Calculated properties

Within LAK, H interstitial in an amorphous HfO2 stack sandwiched between TiN(001) electrodes, with 5.2 more O atoms per nm² (6.1 Å off the electrode's outermost plane at interface 1, located in a-HfO2, 8.6×10¹³ per cm²) (remark: one site in one model; includes a wider rearrangement of the stack; only one void was searched; not checked against measurements) is found to have a formation energy at the Fermi energy of the electrode, using the H2 molecule as the chemical potential reference of -0.20 eV. substitutional N at the O site in orthorhombic Hf0.5Zr0.5O2 between TiN(111) electrodes with an excess of 5.6 O per nm² (interface #1, 1.5 Å from the electrode's outermost atomic layer, first shell of 2 Hf and 3 Ti, 6.3×10¹³/cm²) was studied in r2SCAN meta-GGA (remark: one site in one model; not checked against measurements), where its E_form (E_F = electrode Fermi level, μ referenced to molecular N2 and O2) equals 1.62 eV. Within r2SCAN meta-GGA, Cl on O's site in a stack of monoclinic ZrO2(010) between TiN(001) electrodes with 5.5 more O per nm² (10.4 Å from the electrode's outer plane at interface 1, in the monoclinic ZrO2, at a site bonded to 3 Zr, 9.2×10¹³ per cm²) (remark: one site in one model; not checked against measurements) is found to have an E_form (E_F = electrode Fermi level, μ referenced to molecular Cl2 and O2) of 4.38 eV. the Al_Hf substitution in the TaN(001)/amorphous HfO2/TaN(001) sandwich (interface #1, 2.4 Å from the electrode's outermost atomic layer, first shell of 1 N and 6 O, 8.0×10¹³/cm²) was studied in LAK (remark: one site in one model; includes another atom's leaving its site; includes a wider rearrangement of the stack; not checked against measurements), where its ΔE_f at the electrode E_F, fcc Al and hcp Hf as chemical-potential references equals 0.00 eV. Within DFT (PBEsol), Mg-for-Hf substitution in a monoclinic HfO2(001) stack with Ti3AlC(001) electrodes on both sides (2.9 Å from the electrode's outer plane at interface 1, at a site bonded to 6 O, 7.5×10¹³ per cm²) (remark: one site in one model; not checked against measurements) is found to have a formation energy at the electrode's Fermi level (against hcp Mg and hcp Hf) of 0.41 eV.